compound	symmetry	system	theory	result
monoclinic Cs$_{2}$BaCd$_{2}$Se$_{4}$	C2/m, No. 12	ε_[100] = +3.6%, uniaxial	r²SCAN	maximum first-shell bond length around barium 3.928 Å; average transverse strain -0.567 %
monoclinic BaSiP$_{2}$O$_{8}$	C2/m, No. 12	at a pressure of 6 GPa	r²SCAN	maximum first-shell bond length around barium 2.907 Å; relative volume change -6.689 %
monoclinic Ba$_{2}$BiNbO$_{6}$	C2/m, No. 12	ε_[001] = -0.8%, uniaxial	r²SCAN	maximum first-shell bond length around barium 2.816 Å; average transverse strain 0.288 %
monoclinic BaIn$_{2}$TeSe$_{3}$	C2, No. 5	-3% biaxial strain parallel to (100)	r²SCAN	maximum first-shell bond length around barium 3.581 Å; strain perpendicular to the (100) plane 1.913 %